First-principles data

* 4H-SiC (P63mc), Be on Si's site next to interstitial H, 4H polytype, charge -1, on the Si site with 4 C at 1.89 to 1.90 Å, atom: C with 1 Be at 1.79 Å and 3 Si at 1.85 Å, 1.8 Å from the defect: HSE06 ΔSCF on r²SCAN geometries (remark: such values missed their lab check) core-level C 1s binding-energy shift (relative to the same site in the perfect crystal) -1.15 eV, core-level C 1s binding-energy shift (relative to the mean over C's sites in the perfect crystal) -1.13 eV
* monoclinic hafnium(IV) oxide, N dopant on an O site paired with a N dopant on an O site, on the O site with 3 Hf neighbours at a mean 2.08 Å and the O site with 3 Hf neighbours at a mean 2.08 Å, net spin 0 μB at charge 0 and 1 μB at charge -1, in a metastable form at charge -1: HISS (remark: it has rearranged away from the named sites; one charge is never the lowest (negative U); the host also self-traps holes; such values missed their lab check) vertical emission energy if radiative (hole capture at charge -1) 4.26 eV
* bare Ru(0001), band of the antisymmetric Ru-O stretch of O bonded to three Ru (3 modes per cell) at the reacting site after the step RuO4 → RuO3* + O*, 1.0 nm² cell: rev-vdW-DF2 (remark: the product may have lower forms) mean length of the stretching bonds 1.986 Å
* reaction Ru(Me-amd)2(CO)2* → Ru(Me-amd)2(CO)* + CO* on Al-terminated RuAl(100) precovered with 2.5 CH3 per nm², 1.61 nm² cell, Me-amd: N,N'-dimethylacetamidinate: harmonic transition-state theory on rev-vdW-DF2 (remark: this method missed its lab check on clean surfaces' barriers; the barrier may be far too high, as the path may not begin at the reactant's lowest pose; the saddle has no imaginary mode on a rigid slab; any barrier to entering the layer is left out; DFT didn't follow the whole path; may be too fast, as any rise to the separated fragments isn't counted) log10 of the reaction probability per collision from the gas (300 °C, if the layer doesn't block it) 0.0
* bare GaAs(110) following bromine adsorption, 11.8 × 10¹⁴ cm⁻² Br added, removal of one surface atom as GaBr3(g), 1.35 nm² cell: r²SCAN+rVV10 (remark: not checked against measurements; a rebuilt layer, which a real surface needn't reach; an upper bound) removal energy (at the easiest site found, with any ligands taken from the surface) 1.01 eV
* alpha-aluminum(III) oxide (#167), Y dopant on an Al site paired with an O vacancy, charge -1, spin 1/2, about C1 symmetry, nucleus: Al with 5 O at 1.88 to 2.07 Å, 2.87 Å from the atom with the most spin: PBEsol on HSE06 geometries (remark: the isotropic part lacks core polarization) isotropic ²⁷Al hyperfine coupling a 407 MHz, axial ²⁷Al hyperfine coupling b (A∥ = a + 2b) 13.3 MHz
* bare Ti(0001) surface, reaction N2H4 → NHNH2* + H* (dissociative adsorption), 1.19 nm² cell: r²SCAN+rVV10 (remark: not checked against measurements; r2SCAN+rVV10's magnetism here may be an artefact) reaction energy (from the separated reactants to the product) -3.76 eV
* reaction Si2H6* → 2 SiH3* on Si-terminated tetragonal MoSi2(112) precovered with 4.0 N(CH3)2 per nm², 1.24 nm² cell: rev-vdW-DF2 (remark: the barrier may be too high, as the path starts above the reactants' lowest state) Si-Si distance in the transition state (breaking bond) 2.63 Å, magnitude of the transition state's imaginary frequency (rigid slab) 169 cm-1, net Bader charge on the adsorbate in the transition state -0.02 e, zero-point correction to the forward barrier 0.01 eV